PdScZn4 in F-43m, neutral Pd antisite on the Sc site, 24-atom cell by MVS (remark: doubtful) => N(E) within ~0.4 eV of EF 0.401 states/eV per atom
W2AlGaSe8 in Cm by SG4 => volume 20.7 A^3/atom
AgLi3Lu4Te8 in P-3m1 by DFT-r2SCAN (remark: doubtful) => electron effective mass m* 0.48 m_e
As2GaIn2P in P3m1, neutral Ga-site vacancy (next to 3 As and 1 P), 48-atom cell by DFT-HSE06 (remark: doubtful: the moment doesn't fit the electron count, so bands are partly filled on this k-mesh) => calculated widest gap in the density of states around EF 0.389 eV, calculated E_LUMO − E_HOMO 0.000 eV, total spin moment per cell 2 μ_B, max. atomic spin moment ms 0.251 μ_B
TaTiW in P3m1, substitutional Mn on the Ta site, 1 in 9 by DFT-HSE06 => N(E) within ~0.4 eV of EF 0.751 states/eV per atom
TiGeO4 in I-4m2, (100) surface, 7.4 Å film by DFT-HSE06 => CBM depth below vacuum 3.79 eV
Cr3N in P312, neutral Cr antisite on the N site, 24-atom cell by MS1 => N(E) within ~0.4 eV of EF 0.848 states/eV per atom
AuGaMg2Sr(100) surface in I4mm, 6.6 Å film by PET-OMAD-S (machine-learned potential) => E_surf 0.78 J/m2